Crystal; Symmetry; Method; net magnetization [Bohr magnetons per atom]
Be3Ga7Ir8Pt2; P4mm, #99; r²SCAN; 0.00